Calculated properties

formula  space group  case  theory  remark  result
PdNi4  -  (100) film, about 7 Å thick ({211} on the underlying cubic axes), with Co for the outermost Ni  WC  -  WF 4.50 eV
Hf3RhS6 (11-20)  R-3  t_film = 6.1 Å  DFT-r2SCAN  -  density of states within about 0.2 eV of the Fermi energy 0.335 states/eV per atom
YLu2Ni3In3  Amm2  -  DFT-PBEsol  -  density of states within about 0.4 eV of the Fermi energy 0.672 states/eV per atom; mixing enthalpy with respect to P-62m YNiIn and P-62m LuNiIn 1.378 meV per atom
IrGa2  P-62m  -  DFT-HSE06  -  density of states within about 0.4 eV of the Fermi energy 0.208 states/eV per atom
monoclinic InNbO4 (010)  -  t_film = 5.8 Å  SCAN+rVV10  doubtful: it includes the strain energy of another functional's geometry  specific surface energy 1.02 J m⁻²
theta-TaN  P-6m2  gallium on the tantalum site (GaTa), 1/18 substitution  DFT-r2SCAN  -  substitution energy E_sub 4.58 eV
Y2CrMnO6 (010)  P21/c  t_film = 8.5 Å  DFT-r2SCAN  not the ground state  total magnetic moment per atom 0.70 Bohr magnetons per atom
LiGeBiTe3  P3m1  neutral lithium vacancy (VLi), 24-atom cell, chemical potentials of the pure elements  DFT-HSE06  doubtful: it includes the strain energy of another functional's geometry  defect formation enthalpy ΔHf 2.10 eV
Ga2Al2NP3  Pm  arsenic on the nitrogen site (AsN) (next to 2 Al and 2 Ga), 1/4 substitution  r2SCAN+D3(BJ)  -  substitution energy E_sub -0.14 eV
ZrAgAl  Cmcm  (100) surface, 9.3 Å film  DFT-r2SCAN  -  density of states within about 0.2 eV of the Fermi energy 0.507 states/eV per atom
NaSO2Br  P21/m  neutral sodium vacancy (VNa), 30 atoms/cell  DFT-PBEsol  -  calculated max. energy gap near EF 1.784 eV; calculated energy gap between occupied and unoccupied states 0.000 eV
SrPtSbAs  Amm2  -  BEEF-vdW  -  density of states within about 0.4 eV of the Fermi energy 0.370 states/eV per atom